DFT results

Formula  Space group  Case  Theory  Result
AlAuLu  F$\bar{4}$3m  -  DFT-PBE  lowest optical phonon at the zone centre (negative if imaginary) 124.1 cm⁻¹
ordered Mg$_{0.5}$Cd$_{0.5}$WO$_{3}$  R3  -  DFT-r2SCAN  density of states within about 0.2 eV of the Fermi level 0.552 states/eV per atom
HfTiC2  Pmmn  +1.5% biaxial strain in the (010) plane  DFT-PBE  volume 12 Å³/atom
HfLi$_{2}$O$_{3}$  C2/c  -  DFT (LDA)  volume 9 Å³/atom